Relaxed structures from a DFT study of interstitial O at the ⟨100⟩ edge dislocation in Ta (Im-3m)

They can include metastable forms and reference structures, such as a clean host or a free molecule. Learned potentials proposed many of the starting structures, and made any amorphous part.

The defect in the perfect supercell (OTa252), relaxed in PBEsol with the first 48 atoms held:
253
Lattice="22.9729 0 0 11.4865 20.8855 0 0 0 9.2825" pbc="T T T"
Ta 11.487 2.321 0
Ta 9.846 4.641 0
Ta 13.127 4.641 0
Ta 8.205 6.962 0
Ta 11.487 6.962 0
Ta 14.768 6.962 0
Ta 6.564 9.283 0
Ta 16.409 9.283 0
Ta 21.332 11.603 0
Ta 24.614 11.603 0
Ta 22.973 13.924 0
Ta 22.973 18.565 0
Ta 11.487 0 2.321
Ta 11.487 4.641 2.321
Ta 9.846 6.962 2.321
Ta 13.127 6.962 2.321
Ta 18.05 9.283 2.321
Ta 27.896 9.283 2.321
Ta 19.691 11.603 2.321
Ta 22.973 11.603 2.321
Ta 26.255 11.603 2.321
Ta 21.332 13.924 2.321
Ta 24.614 13.924 2.321
Ta 22.973 16.244 2.321
Ta 11.487 2.321 4.641
Ta 9.846 4.641 4.641
Ta 13.127 4.641 4.641
Ta 8.205 6.962 4.641
Ta 11.487 6.962 4.641
Ta 14.768 6.962 4.641
Ta 6.564 9.283 4.641
Ta 16.409 9.283 4.641
Ta 21.332 11.603 4.641
Ta 24.614 11.603 4.641
Ta 22.973 13.924 4.641
Ta 22.973 18.565 4.641
Ta 11.487 0 6.962
Ta 11.487 4.641 6.962
Ta 9.846 6.962 6.962
Ta 13.127 6.962 6.962
Ta 18.05 9.283 6.962
Ta 27.896 9.283 6.962
Ta 19.691 11.603 6.962
Ta 22.973 11.603 6.962
Ta 26.255 11.603 6.962
Ta 21.332 13.924 6.962
Ta 24.614 13.924 6.962
Ta 22.973 16.244 6.962
Ta 9.845 0 0
Ta 13.128 0.001 -0.001
Ta 9.845 9.281 0.003
Ta 13.128 9.28 0.003
Ta 8.201 11.599 0.007
Ta 11.488 11.596 0.007
Ta 14.773 11.598 0.008
Ta 18.053 11.603 0.005
Ta 27.893 11.604 0.004
Ta 9.843 13.916 0.018
Ta 13.13 13.915 0.017
Ta 16.415 13.923 0.011
Ta 19.696 13.923 0.004
Ta 26.251 13.924 0.003
Ta 29.532 13.923 0.01
Ta 11.488 16.225 0.045
Ta 14.77 16.244 0.021
Ta 18.052 16.249 0.007
Ta 21.332 16.246 0.001
Ta 24.614 16.246 0.001
Ta 27.895 16.249 0.006
Ta 31.175 16.245 0.017
Ta 13.089 18.591 0.042
Ta 16.389 18.567 0.008
Ta 19.693 18.567 0.002
Ta 26.254 18.568 0.001
Ta 29.555 18.567 0.005
Ta 32.857 18.59 0.036
Ta 18.045 20.882 0.001
Ta 27.902 20.882 -0.001
O 11.486 19.726 1.16
Ta 4.905 -0.001 2.314
Ta 14.767 -0.002 2.318
Ta 18.071 -0.001 2.312
Ta 3.285 2.321 2.303
Ta 6.565 2.316 2.314
Ta 9.846 2.319 2.32
Ta 13.128 2.319 2.32
Ta 16.408 2.317 2.313
Ta 19.689 2.322 2.299
Ta 22.972 2.341 2.275
Ta 4.928 4.643 2.31
Ta 8.209 4.641 2.318
Ta 14.764 4.643 2.317
Ta 18.045 4.643 2.309
Ta 21.329 4.651 2.303
Ta 24.616 4.65 2.302
Ta 6.566 6.962 2.316
Ta 16.406 6.963 2.316
Ta 19.686 6.968 2.312
Ta 22.972 6.969 2.313
Ta 26.259 6.967 2.313
Ta 8.204 9.28 2.322
Ta 11.486 9.275 2.326
Ta 14.769 9.28 2.322
Ta 21.332 9.285 2.318
Ta 24.614 9.284 2.317
Ta 6.559 11.6 2.327
Ta 9.847 11.59 2.327
Ta 13.128 11.59 2.328
Ta 16.414 11.599 2.327
Ta 8.193 13.905 2.341
Ta 11.488 13.888 2.347
Ta 14.781 13.906 2.339
Ta 18.055 13.925 2.326
Ta 27.89 13.925 2.326
Ta 16.415 16.241 2.332
Ta 19.692 16.248 2.324
Ta 26.254 16.248 2.322
Ta 29.531 16.242 2.33
Ta 14.766 18.547 2.344
Ta 31.179 18.547 2.339
Ta 18.044 18.569 2.321
Ta 21.332 18.565 2.321
Ta 24.615 18.565 2.321
Ta 27.902 18.569 2.319
Ta 13.09 20.861 2.283
Ta 19.692 20.883 2.319
Ta 32.857 20.86 2.278
Ta 9.809 16.166 2.361
Ta 13.164 16.166 2.365
Ta 11.489 18.299 2.586
Ta 3.289 0.005 4.62
Ta 6.563 -0.001 4.635
Ta 9.845 -0.001 4.641
Ta 13.128 -0.001 4.64
Ta 16.411 0 4.633
Ta 19.686 0.003 4.617
Ta 1.649 2.321 4.587
Ta 4.931 2.324 4.628
Ta 8.205 2.32 4.638
Ta 14.768 2.318 4.637
Ta 18.043 2.325 4.623
Ta 21.323 2.319 4.584
Ta 3.289 4.647 4.62
Ta 6.569 4.643 4.632
Ta 16.403 4.643 4.631
Ta 19.683 4.647 4.62
Ta 22.972 4.638 4.62
Ta 4.929 6.965 4.632
Ta 18.044 6.966 4.631
Ta 21.33 6.965 4.63
Ta 24.615 6.965 4.629
Ta 9.844 9.277 4.646
Ta 13.129 9.277 4.647
Ta 19.689 9.285 4.638
Ta 22.973 9.286 4.636
Ta 26.256 9.284 4.638
Ta 18.054 11.603 4.645
Ta 27.893 11.602 4.645
Ta 19.693 13.925 4.644
Ta 26.253 13.924 4.644
Ta 18.056 16.245 4.649
Ta 21.333 16.245 4.642
Ta 24.614 16.246 4.642
Ta 27.888 16.245 4.647
Ta 19.689 18.566 4.641
Ta 26.256 18.566 4.64
Ta 29.534 18.562 4.648
Ta 11.486 20.879 4.62
Ta 8.201 11.597 4.652
Ta 11.486 11.586 4.655
Ta 14.774 11.596 4.653
Ta 9.836 13.895 4.669
Ta 13.139 13.892 4.669
Ta 16.42 13.92 4.659
Ta 29.527 13.921 4.657
Ta 11.488 16.197 4.709
Ta 14.784 16.222 4.678
Ta 31.164 16.224 4.676
Ta 13.165 18.54 4.716
Ta 32.784 18.542 4.713
Ta 16.413 18.561 4.651
Ta 1.676 0.024 6.889
Ta 21.295 0.025 6.886
Ta 3.296 2.341 6.926
Ta 19.676 2.344 6.924
Ta 22.972 2.368 6.893
Ta 4.933 4.645 6.945
Ta 18.04 4.645 6.944
Ta 21.321 4.673 6.933
Ta 24.624 4.67 6.934
Ta 19.686 6.969 6.95
Ta 22.973 6.98 6.948
Ta 4.926 0.004 6.954
Ta 8.204 -0.001 6.963
Ta 14.771 -0.001 6.962
Ta 18.047 0.004 6.951
Ta 6.572 2.32 6.956
Ta 9.846 2.319 6.961
Ta 13.127 2.32 6.961
Ta 16.404 2.32 6.953
Ta 8.207 4.641 6.958
Ta 14.766 4.64 6.959
Ta 6.567 6.963 6.958
Ta 16.405 6.963 6.958
Ta 26.258 6.968 6.95
Ta 8.204 9.281 6.965
Ta 11.487 9.28 6.967
Ta 14.77 9.28 6.965
Ta 21.331 9.289 6.956
Ta 24.616 9.289 6.956
Ta 6.559 11.6 6.971
Ta 9.845 11.601 6.974
Ta 13.13 11.601 6.973
Ta 16.415 11.6 6.971
Ta 8.198 13.919 6.982
Ta 11.488 13.927 6.982
Ta 14.777 13.919 6.983
Ta 18.056 13.922 6.972
Ta 27.89 13.922 6.971
Ta 9.837 16.245 7.015
Ta 13.137 16.247 7.018
Ta 16.416 16.241 6.98
Ta 19.692 16.247 6.966
Ta 26.255 16.245 6.965
Ta 29.529 16.241 6.975
Ta 11.488 18.573 6.982
Ta 14.774 18.562 6.985
Ta 18.049 18.566 6.97
Ta 21.332 18.566 6.963
Ta 24.615 18.566 6.962
Ta 27.896 18.566 6.968
Ta 31.171 18.561 6.982
Ta 22.97 0.267 9.016
Ta 1.678 2.4 9.241
Ta 21.295 2.4 9.237
Ta 3.28 0.019 9.263
Ta 19.693 0.019 9.258
Ta 4.929 2.324 9.272
Ta 8.206 2.317 9.281
Ta 14.768 2.318 9.279
Ta 18.045 2.324 9.27
Ta 6.57 4.641 9.277
Ta 16.404 4.641 9.277
Ta 3.294 4.661 9.262
Ta 19.679 4.66 9.263
Ta 22.972 4.678 9.255
Ta 4.928 6.965 9.276
Ta 18.045 6.966 9.276
Ta 21.332 6.976 9.274
Ta 24.613 6.976 9.275
Ta 19.69 9.286 9.281
Ta 22.973 9.29 9.277
Ta 26.256 9.285 9.281
